DFT results

| Compound | Space group | System | Theory | Remark | Result |
|---|---|---|---|---|---|
| beta-Ga2O3 | - | H–Mg defect pair (H_i–Mg_Ga), charge +1, spin 1/2, on the Ga site with 6 O at a mean 2.00 Å, about C1 symmetry, nucleus: O with 3 Ga at 1.84 to 1.97 Å, 3.04 Å from the atom with the most spin | r2SCAN on HSE06 geometries | in a test radical the isotropic part was over 25% off the all-electron value | ¹⁷O Fermi contact term -6.91 MHz; ¹⁷O anisotropic HFCC A_aniso (A∥ = A_iso + 2A_aniso) -7.14 MHz |
| HfO2 | Pca21 | Al on Hf's site, charge +1, spin 1, about C1 symmetry, nucleus: O with 1 Al at 1.95 Å and 2 Hf at 2.05 to 2.20 Å, 2.42 Å from the atom with the most spin | HSE06 | a lower, rearranged state exists; the electron may be partly the host's own | ¹⁷O Fermi contact term -15.3 MHz; ¹⁷O anisotropic HFCC A_aniso (A∥ = A_iso + 2A_aniso) -9.38 MHz; ¹⁷O CQ -1.95 MHz; nuclear quadrupole coupling asymmetry η 0.54; ∫(ρ↑ − ρ↓) dV over the atom's Voronoi cell 0.154 electrons; s-projected spin magnetization within the atom's PAW sphere 0.005 electrons |
| InGaZnO4 | P2/m | Zn on In's site, Ga and Zn ordered in rows, charge 0, spin 1/2, on the In site with 6 O at a mean 2.19 Å, about C2h symmetry, nucleus: O with 2 Ga at 1.90 Å and 1 Zn at 2.00 Å, 3.01 Å from the atom with the most spin, mean of 4 alike | r2SCAN on HSE06 geometries | in a test radical the isotropic part was over 25% off the all-electron value | ¹⁷O Fermi contact term -2.68 MHz; ¹⁷O anisotropic HFCC A_aniso (A∥ = A_iso + 2A_aniso) -3.62 MHz |
| Si2N2O | Cmc2_1 | vacancy–F defect pair (Vac_Si–F_O), charge -2, spin 1/2, about C1 symmetry, nucleus: O with 2 Si at 1.61 to 1.63 Å, 2.78 Å from the atom with the most spin | PBEsol on HSE06 geometries | - | ¹⁷O Fermi contact term 3.23 MHz; ¹⁷O anisotropic HFCC A_aniso (A∥ = A_iso + 2A_aniso) 0.18 MHz; ¹⁷O CQ -5.06 MHz; ∫(ρ↑ − ρ↓) dV over the atom's Voronoi cell -0.001 electrons |
| HfSiO4 | I4_1/amd | substitutional F impurity at the O site (F_O), charge 0, spin 1/2, about Cs symmetry, nucleus: O with 1 Si at 1.65 Å and 2 Hf at 2.15 to 2.18 Å, 2.65 Å from the atom with the most spin | PBEsol on HSE06 geometries | this charge is never the stable one | ¹⁷O Fermi contact term -64.9 MHz; ¹⁷O anisotropic HFCC A_aniso (A∥ = A_iso + 2A_aniso) -10.1 MHz; ∫(ρ↑ − ρ↓) dV over the atom's Voronoi cell 0.079 electrons |
| alpha-quartz SiO2 | P3_221 | F–F defect pair (F_O–F_O), charge +1, spin 1/2, about C1 symmetry, nucleus: O with 2 Si at 1.59 to 1.63 Å, 1.59 Å from the atom with the most spin, the lower in isotropic coupling's size of 2 such | HSE06 | this charge is never the stable one | ¹⁷O Fermi contact term -38.6 MHz; ¹⁷O anisotropic HFCC A_aniso (A∥ = A_iso + 2A_aniso) -7.92 MHz; ¹⁷O CQ -5.63 MHz; nuclear quadrupole coupling asymmetry η 0.25; ∫(ρ↑ − ρ↓) dV over the atom's Voronoi cell 0.048 electrons; s-projected spin magnetization within the atom's PAW sphere 0.005 electrons |
| alpha-Al2O3 | R-3c | substitutional Fe impurity at the Al site (Fe_Al), charge +2, spin 3/2, about C3 symmetry, nucleus: O with 4 Al at 1.84 to 2.00 Å, 3.51 Å from the atom with the most spin, mean of 3 alike | DD-PBE0 on HSE06 geometries | - | ¹⁷O Fermi contact term -0.66 MHz; ¹⁷O anisotropic HFCC A_aniso (A∥ = A_iso + 2A_aniso) -0.43 MHz; ¹⁷O CQ 2.40 MHz; ∫(ρ↑ − ρ↓) dV over the atom's Voronoi cell 0.004 electrons |
| wurtzite ZnO | P63mc | Co on Zn's site, charge 0, spin 3/2, about C3v symmetry, nucleus: O with 3 Zn at 1.97 Å and 1 Co at 1.99 Å, 1.99 Å from the atom with the most spin, mean of 4 alike | DD-PBE0 on HSE06 geometries | - | ¹⁷O Fermi contact term -12.3 MHz; ¹⁷O anisotropic HFCC A_aniso (A∥ = A_iso + 2A_aniso) -2.28 MHz; ¹⁷O CQ 0.40 MHz; ∫(ρ↑ − ρ↓) dV over the atom's Voronoi cell 0.061 electrons |
| rutile TiO2 | - | substitutional W impurity at the Ti site (W_Ti), charge +1, spin 1/2, about D2h symmetry, nucleus: O with 1 W at 1.92 Å and 2 Ti at 2.05 Å, 1.92 Å from the atom with the most spin, mean of 2 alike | PBEsol on HSE06 geometries | - | ¹⁷O Fermi contact term 0.98 MHz; ¹⁷O anisotropic HFCC A_aniso (A∥ = A_iso + 2A_aniso) 0.74 MHz; ¹⁷O CQ 0.89 MHz; ∫(ρ↑ − ρ↓) dV over the atom's Voronoi cell -0.003 electrons |
| bixbyite In2O3 | - | substitutional Al impurity at the In site (Al_In), charge +1, spin 1/2, on the In site with 6 O at a mean 2.19 Å, about C2 symmetry, nucleus: O with 1 Al at 1.93 Å and 2 In at 2.33 to 2.34 Å, with the most spin, mean of 2 alike | r2SCAN on HSE06 geometries | in a test radical the isotropic part was over 25% off the all-electron value | ¹⁷O Fermi contact term -81.3 MHz; ¹⁷O anisotropic HFCC A_aniso (A∥ = A_iso + 2A_aniso) -70.9 MHz |
| HfZrO4 | Pc | oxygen–hafnium divacancy (Vac_O–Vac_Hf), polar orthorhombic phase, Hf and Zr in alternate (001) planes, charge -3, spin 1/2, on the O site with 2 Hf and 1 Zr at a mean 2.11 Å, about C1 symmetry, nucleus: O with 2 Hf at 2.05 to 2.25 Å and 2 Zr at 2.15 to 2.27 Å, 5.44 Å from the atom with the most spin | DD-PBE0 on HSE06 geometries | - | ¹⁷O Fermi contact term -11.9 MHz; ¹⁷O anisotropic HFCC A_aniso (A∥ = A_iso + 2A_aniso) -1.52 MHz; ¹⁷O CQ -1.11 MHz; ∫(ρ↑ − ρ↓) dV over the atom's Voronoi cell 0.011 electrons |
| rutile GeO2 | - | substitutional Cu impurity at the Ge site (Cu_Ge), charge -1, spin 1, about D2h symmetry, nucleus: O with 2 Ge at 1.84 to 1.86 Å and 1 Cu at 1.94 Å, 1.94 Å from the atom with the most spin, mean of 4 alike | DD-PBE0 on HSE06 geometries | - | ¹⁷O Fermi contact term -33.5 MHz; ¹⁷O anisotropic HFCC A_aniso (A∥ = A_iso + 2A_aniso) -12.4 MHz; ¹⁷O CQ 8.31 MHz; ∫(ρ↑ − ρ↓) dV over the atom's Voronoi cell 0.135 electrons |
| rutile SnO2 | - | vacancy–N defect pair (Vac_O–N_O), charge +2, spin 1/2, about C2v symmetry, nucleus: O with 3 Sn at 2.04 to 2.11 Å, 2.85 Å from the atom with the most spin, mean of 4 alike | HSE06 | - | ¹⁷O Fermi contact term -1.61 MHz; ¹⁷O anisotropic HFCC A_aniso (A∥ = A_iso + 2A_aniso) -3.37 MHz; ¹⁷O CQ 6.54 MHz; nuclear quadrupole coupling asymmetry η 0.35; ∫(ρ↑ − ρ↓) dV over the atom's Voronoi cell 0.015 electrons; net p-electron spin within the atom's projector augmented-wave sphere 0.013 electrons |
| monoclinic ZrO2 | - | substitutional As impurity at the Zr site (As_Zr), charge 0, spin 1/2, about C1 symmetry, nucleus: O with 1 As at 1.78 Å and 2 Zr at 2.18 to 2.25 Å, 1.78 Å from the atom with the most spin | DD-PBE0 on HSE06 geometries | this charge is never the stable one | ¹⁷O Fermi contact term -37.9 MHz; ¹⁷O anisotropic HFCC A_aniso (A∥ = A_iso + 2A_aniso) -15.6 MHz; ¹⁷O CQ -7.17 MHz; ∫(ρ↑ − ρ↓) dV over the atom's Voronoi cell 0.089 electrons |
| hexagonal La2O3 | - | O vacancy defect (Vac_O), charge +1, spin 1/2, on the O site with 6 La at a mean 2.73 Å, about D3d symmetry, nucleus: O with 4 La at 2.36 to 2.48 Å, 2.36 Å from the atom with the most spin, mean of 6 alike | HSE06 | - | ¹⁷O Fermi contact term -2.50 MHz; ¹⁷O anisotropic HFCC A_aniso (A∥ = A_iso + 2A_aniso) -0.94 MHz; ¹⁷O CQ -0.81 MHz; nuclear quadrupole coupling asymmetry η 0.31; ∫(ρ↑ − ρ↓) dV over the atom's Voronoi cell 0.035 electrons; net p-electron spin within the atom's projector augmented-wave sphere 0.003 electrons |
| antiferrodistortive SrTiO3 | - | substitutional Cu impurity at the Ti site (Cu_Ti), charge -1, spin 1, about C1 symmetry, nucleus: O with 1 Ti at 1.93 Å, 1 Cu at 1.97 Å and 4 Sr at 2.68 to 2.75 Å, 1.97 Å from the atom with the most spin, mean of 3 alike | HSE06 | some of the distortion may be the host's own | ¹⁷O Fermi contact term -30.8 MHz; ¹⁷O anisotropic HFCC A_aniso (A∥ = A_iso + 2A_aniso) -12.8 MHz; ¹⁷O CQ -4.60 MHz; nuclear quadrupole coupling asymmetry η 0.02; ∫(ρ↑ − ρ↓) dV over the atom's Voronoi cell 0.145 electrons; s-projected spin magnetization within the atom's PAW sphere 0.008 electrons |